Computed values

Formula  Space group  Method  Debye temperature from elastic wave velocities [K]
orthorhombic CoGe2  Cmce  DFT (r2SCAN)  425.6